Calculated properties

DFT-r2SCAN predicts that V2AuN (space group R-3m) has a plasma frequency of 3.57 eV, a r.m.s. Fermi speed of 3.82 ×10⁵ m/s, a ρ_0 × λ of 15.2 ×10⁻¹⁶ Ω m², a plasma frequency along the direction where it is lowest of 2.79 eV, an ω_p,max of 3.91 eV and a best-axis ρλ of 12.1 ×10⁻¹⁶ Ω m².

DFT-r2SCAN gives Ba2In6Ir (space group No. 164) a plasma frequency of 3.22 eV, a r.m.s. Fermi speed of 4.58 ×10⁵ m/s, a ρ_0 × λ of 24.0 ×10⁻¹⁶ Ω m², a plasma frequency along the direction where it is lowest of 3.16 eV, an ω_p,max of 3.34 eV and a best-axis ρλ of 20.9 ×10⁻¹⁶ Ω m².

DFT-r2SCAN gives N2PS2Y6 (space group No. 12) a plasma frequency of 3.16 eV, a r.m.s. Fermi speed of 4.50 ×10⁵ m/s, a ρ_0 × λ of 23.7 ×10⁻¹⁶ Ω m², a plasma frequency along the direction where it is lowest of 2.73 eV, an ω_p,max of 3.61 eV and a best-axis ρλ of 18.9 ×10⁻¹⁶ Ω m².

DFT-r2SCAN predicts that Nb3Co8Al (space group P3m1) has a plasma frequency of 2.36 eV, a r.m.s. Fermi speed of 1.57 ×10⁵ m/s, a ρ_0 × λ of 15.0 ×10⁻¹⁶ Ω m², a plasma frequency along the direction where it is lowest of 2.13 eV, an ω_p,max of 2.47 eV and a best-axis ρλ of 14.1 ×10⁻¹⁶ Ω m².